Simulation summary

formula & symmetry & case & method & remark & result \\
\hline
rock-salt ScSe & - & Cl substituting for Se, site fraction 1/16 & r²SCAN & - & density of states N(E) averaged over approximately EF ± 0.4 eV 0.633 states/eV per atom \\
moncheite (PtTe₂) & - & Ge substituting for Pt, site fraction 1/9 & r²SCAN+SOC & - & density of states N(E) averaged over approximately EF ± 0.4 eV 0.341 states/eV per atom \\
Ni₆CoGe₄ & P3m1 & neutral Ge vacancy (next to 8 Ni), simulation box of 33 atoms & r²SCAN & - & density of states N(E) averaged over approximately EF ± 0.4 eV 0.620 states/eV per atom \\
Nb3C & Pmmn & - & LDA & - & density of states N(E) averaged over approximately EF ± 0.4 eV 0.583 states/eV per atom \\
Ir₅ZrP & P4/mmm & Nb substituting for Zr, site fraction 1/4 & PBEsol+SOC & - & density of states N(E) averaged over approximately EF ± 0.4 eV 0.566 states/eV per atom \\
corundum-type Ti₂O₃ & R3̄c & Pb substituting for Ti, site fraction 1/16 & HISS & - & density of states N(E) averaged over approximately EF ± 0.4 eV 0.054 states/eV per atom \\
BaIr2In9 & P6/mmm & Zn substituting for In (10-fold site), 1 in 18 & r²SCAN & - & density of states N(E) averaged over approximately EF ± 0.4 eV 0.205 states/eV per atom \\
V2Pt3Se5Te5 & P1 & neutral Pt interstitial, 30-atom cell & rVV10 & - & density of states N(E) averaged over approximately EF ± 0.4 eV 0.473 states/eV per atom; spin polarization near the Fermi level 33.26 %; net magnetic moment of the simulation cell (spin only) 5.097 μ_B; largest local magnetic moment (spin contribution) 1.336 μ_B \\
Sn₂GeSi₂ & C2/m & Sb substituting for Ge, site fraction 1/6 & GGA-PBEsol & doubtful & density of states N(E) averaged over approximately EF ± 0.4 eV 0.297 states/eV per atom \\
skutterudite RhP₃ & - & neutral Ar at an interstitial site, simulation box of 32 atoms & GGA-PBEsol & - & density of states N(E) averaged over approximately EF ± 0.4 eV 0.126 states/eV per atom \\
Y₈C₄Bi & C2/m & - & r²SCAN+SOC & - & density of states N(E) averaged over approximately EF ± 0.4 eV 0.682 states/eV per atom \\
MoWTa₂ & Fm3̄m & vanadium substituting for Mo, site fraction 1/8 & optB88-vdW & - & density of states N(E) averaged over approximately EF ± 0.4 eV 0.809 states/eV per atom \\
In₄Pt₃ & R3̄m & Ga substituting for In (7-fold site), site fraction 1/16 & HSE & - & density of states N(E) averaged over approximately EF ± 0.4 eV 0.332 states/eV per atom \\
GaTi₂C & R3m & Si substituting for C, site fraction 1/7 & r²SCAN+SOC & - & density of states N(E) averaged over approximately EF ± 0.4 eV 0.405 states/eV per atom \\
CdPdGd & P31m & - & GGA-PBEsol & - & density of states N(E) averaged over approximately EF ± 0.4 eV 1.001 states/eV per atom; spin polarization near the Fermi level -30.65 %; largest local magnetic moment (spin contribution) 7.016 μ_B \\
L12 Ni₃Ge & - & Mo substituting for Ge, site fraction 1/8 & r²SCAN+rVV10 & - & density of states N(E) averaged over approximately EF ± 0.4 eV 0.609 states/eV per atom \\